Computed values

- SO2 adsorbed on fluorinated monoclinic HfO2(-111), with 18.3 F per nm², coverage 0.76 per nm², intact: HSE06-D3//r2SCAN+rVV10 (remark: not checked against measurements; the surface is metastable, as it has a lower form; a bond of the surface opens) adsorption energy, defined as E(adsorbate/surface) − E(surface) − E(free adsorbate) -0.70 eV
- Ti(OiPr)4 adsorbed on bare Cu(111), adsorbed without dissociation, 0.67/nm²: vdW-DF2 (remark: the same calculation in r2SCAN+rVV10 missed its lab check) adsorption energy, defined as E(adsorbate/surface) − E(surface) − E(free adsorbate) -1.04 eV
- MoF6 adsorbed on hydroxylated α-Al2O3(0001), with 15.3 bridging OH per nm², coverage 0.73 per nm², intact: RPBE-D3//r2SCAN+rVV10 (remark: not checked against measurements; a bond of the surface opens) adsorption energy, defined as E(adsorbate/surface) − E(surface) − E(free adsorbate) -0.39 eV
- aniline adsorbed on bare monoclinic ZrO2(-111), adsorbed without dissociation, 0.75/nm²: ωB97M-V//r2SCAN+rVV10 adsorption energy, defined as E(adsorbate/surface) − E(surface) − E(free adsorbate) -1.86 eV
- H$_2$O on 1 ML H-capped Si(110) (one H atop each top Si), adsorbed without dissociation, 0.80/nm²: r2SCAN+rVV10 (remark: not checked against measurements) adsorption energy, defined as E(adsorbate/surface) − E(surface) − E(free adsorbate) -0.14 eV
- HNMe2 adsorbed on bare rutile SnO2(110), adsorbed without dissociation, 0.78/nm²: r2SCAN+rVV10 (remark: depends on the slab's thickness) adsorption energy, defined as E(adsorbate/surface) − E(surface) − E(free adsorbate) -2.39 eV
- NH adsorbed on α-cristobalite SiO2(101) with 2.4 OSiMe3 and 2.4 OH per nm², coverage 0.61 per nm², intact: RPBE-D3//r2SCAN+rVV10 (remark: not checked against measurements; one of several forms of this termination; at best metastable, as a reacted form is lower in r2SCAN+rVV10) adsorption energy, defined as E(adsorbate/surface) − E(surface) − E(free adsorbate) -0.32 eV
- SiH3(NMe2) adsorbed on β-Si3N4(0001) with 6.0 NH2 and 6.0 NH per nm², adsorbed without dissociation, 0.67/nm²: rev-vdW-DF2//r2SCAN+rVV10 (remark: not checked against measurements) adsorption energy, defined as E(adsorbate/surface) − E(surface) − E(free adsorbate) -0.37 eV
- ring fragment cyclo[CH(CH$_2$CH$_3$)CH$_2$CH$_2$CH$_2$CH$_2$] adsorbed on the Si-terminated NiSi$_2$(111) facet: rev-vdW-DF2 (remark: this method missed its lab check) energy of adsorption (negative = exothermic) -0.54 eV, formation energy relative to CH$_4$(g) and H$_2$(g) 4.10 eV
- Ti(N(CH3)2)4 adsorbed on Si-terminated TiSi(210) (axes b < c < a): r2SCAN+rVV10//rev-vdW-DF2 (remark: the same calculation in rev-vdW-DF2 missed its lab check; some starts fell apart, so it may be short-lived) energy of adsorption (negative = exothermic) -2.05 eV, formation energy ΔE$_f$ with respect to solid titanium and gaseous CH$_4$, NH$_3$ and H$_2$ 4.63 eV
- Pt(MeCp)Me3 adsorbed on TiN(111), with a full layer of O in the places of the next N, adsorbed without dissociation, 1.08/nm²: vdW-DF2 (remark: not checked against measurements; an idealized termination; a bond of the surface opens) adsorption energy, defined as E(adsorbate/surface) − E(surface) − E(free adsorbate) -0.94 eV
- adsorbed atomic Cl on GaAs(110) with all top Ga sites OH-terminated and all top As sites H-terminated (one per site), θ = 0.74 nm⁻²: ωB97M-V//r2SCAN+rVV10 (remark: not checked against measurements; a bond of the surface opens) adsorption energy, defined as E(adsorbate/surface) − E(surface) − E(free adsorbate) -2.25 eV, adsorption energy with respect to 1/2 Cl$_2$(g) -0.99 eV
- adsorbed H$_2$O on Al-terminated Al$_3$Ta(110): RPBE//rev-vdW-DF2 (remark: the same calculation in rev-vdW-DF2 missed its lab check) energy of adsorption (negative = exothermic) -0.26 eV
- NH$_3$* on Ru(0001) at an EtCp precoverage of 1.3 nm⁻², 1.59 nm² of surface per periodic cell: r2SCAN+rVV10//rev-vdW-DF2 (remark: the same calculation in rev-vdW-DF2 missed its lab check on clean surfaces) energy of adsorption (negative = exothermic) -1.10 eV
- EtOH adsorbed on fluorinated anatase TiO2(101), with 5.2 terminal F and 5.2 bridging F per nm², coverage 0.86 per nm², intact: ωB97M-V//r2SCAN+rVV10 (remark: not checked against measurements) adsorption energy, defined as E(adsorbate/surface) − E(surface) − E(free adsorbate) -0.63 eV
- PH3 adsorbed on Ge(100)-(2×1), with one OH and one H on each dimer, and every OH on the same side of the row, coverage 0.78 per nm², intact: RPBE-D3//r2SCAN+rVV10 (remark: not checked against measurements) adsorption energy, defined as E(adsorbate/surface) − E(surface) − E(free adsorbate) -0.31 eV
- Al(CH3CH(CH2)CH3)2(N(CH3)2) adsorbed on Al-terminated γ-TiAl(110): RPBE//rev-vdW-DF2 (remark: the same calculation in rev-vdW-DF2 missed its lab check) energy of adsorption (negative = exothermic) -0.24 eV, formation energy ΔE$_f$ with respect to solid aluminum and gaseous CH$_4$, NH$_3$ and H$_2$ 8.24 eV
- ZnCl$_2$ adsorbate on a bare β-Ga$_2$O$_3$(010) slab, adsorbed without dissociation, 0.73/nm²: rev-vdW-DF2//r2SCAN+rVV10 (remark: not checked against measurements; the surface is metastable, as it has a lower form; at best metastable, as a reacted form is lower in r2SCAN+rVV10) adsorption energy, defined as E(adsorbate/surface) − E(surface) − E(free adsorbate) -2.50 eV
- W(110) with adsorbed WOCl: rev-vdW-DF2 (remark: this method missed its lab check) energy of adsorption (negative = exothermic) -6.66 eV, formation energy ΔE$_f$ with respect to solid tungsten and gaseous HCl, H$_2$O and H$_2$ -2.59 eV
- CH3 adsorbed on Mo(110) precovered with 1.7 PhEt per nm², 1.75 nm² cell, PhEt: ethylbenzene: rev-vdW-DF2 (remark: this method missed its lab check on clean surfaces; the search may have missed a lower arrangement of the layer) energy of adsorption (negative = exothermic) -2.61 eV
- SiHCl$_3$ adsorbate on a tetragonal MoSi$_2$(112) slab with Si termination and a pre-existing O adlayer of 12.1 atoms nm⁻², 1.24 nm² of surface per periodic cell: RPBE//rev-vdW-DF2 (remark: the same calculation in rev-vdW-DF2 missed its lab check on clean surfaces; the surface itself rearranges; the layer has a lower arrangement that the search missed; may include a further rebuilding of the surface) energy of adsorption (negative = exothermic) 0.27 eV
- N$_2$O adsorbate on a clean MgO(100) substrate, adsorbed without dissociation, 0.71/nm²: ωB97M-V//r2SCAN+rVV10 adsorption energy, defined as E(adsorbate/surface) − E(surface) − E(free adsorbate) -0.34 eV
- SiI3OC(CH3)(CHC(CH3)(O)) adsorbed on Ru/Si-terminated CsCl-type RuSi(110): rev-vdW-DF2 (remark: this method missed its lab check; a lower, chelated state may have been missed) energy of adsorption (negative = exothermic) -1.72 eV, formation energy relative to CH$_4$(g), H$_2$O(g), SiH$_4$(g), HI(g) and H$_2$(g) 1.19 eV
- Ti(CH3)2Cp2 adsorbed on Si-terminated C54-TiSi2(111) precovered with 8.8 Si per nm², 1.82 nm² of surface per periodic cell: r2SCAN+rVV10//rev-vdW-DF2 (remark: the same calculation in rev-vdW-DF2 missed its lab check on clean surfaces; a pose with a barely broken bond is lower; an adsorbed state may be short-lived; the search may have missed a lower arrangement of the layer) energy of adsorption (negative = exothermic) -0.69 eV, adsorption energy relative to that on the clean surface (positive = destabilized) 0.02 eV